ordered Cd0.4Hg0.6S0.4Te0.6 (space group R3m, rhombohedral), (11-20) surface plane, 8.8 Å film by HISS -> EA 4.04 eV